Calculated properties

With HISS, we obtain for Al2O3/GaN(0001) with Al_Ga near the interface (0.8 Å into GaN from interface 1, Ga-polarity (0001) face of GaN touching Al2O3, 3 bonds to N and 1 to O) (remark: one site in one model; shallow levels aren't counted) a stable charge state q for E_F anywhere in the GaN band gap of 0.00 e. With TASK, we obtain for O on N's site near the interface of Si3N4 on the polar faces of GaN (1.4 Å into the GaN from interface 1, the Ga face, (0001), of GaN against Si3N4) (remark: one site in one model; shallow levels aren't counted) a stable charge state q for E_F anywhere in the GaN band gap of 1 e.